Calculated properties

Q: What does LDA on r2SCAN+rVV10 geometries give for a free-standing rutile (P42/mnm) TiO2(110) slab with 6 cation layers (2×1 cell, bare, 2 Ga_Ti + 1 V_O per 38 Å² cell, dopants in the second cation layer) (remark: not checked against measurements)?
A: The solution energy (taking up β-Ga2O3 and giving off rutile TiO2) is 0.876 eV per Ga and the change on doping in the vacuum-level step (face near the dopants minus far face) is 0.40 eV.

Q: What does r2SCAN on r2SCAN+rVV10 geometries give for a (10-10) slab in vacuum with 6 cation layers cleaved from bulk wurtzite ZnO (space group P6_3mc) (2×1 surface cell, unpassivated surfaces, 1 Ga_Zn and 1 N_O co-doping per 34 Å² supercell, dopants in the next-to-outermost cation layer) (remark: not checked against measurements)?
A: The solution energy (taking up β-Ga2O3 and NH3 and giving off wurtzite ZnO and H2O) is 1.418 eV per Ga and the change on doping in the vacuum-level step (face near the dopants minus far face) is -0.15 eV.

Task: estimate the r2SCAN on r2SCAN+rVV10 geometries result for a free-standing (001) film of 6 cation layers cut from monoclinic (P21/c) Hf0.5Zr0.5O2 (Hf and Zr in alternate planes, 2×1 cell, bare, doped with 2 Ga for Hf and 1 O vacancy per 53 Å² cell, dopants in the middle layers) (remark: not checked against measurements; the doped film is only metastable).
Answer: solution energy (taking up β-Ga2O3 and giving off monoclinic HfO2) 0.829 eV per Ga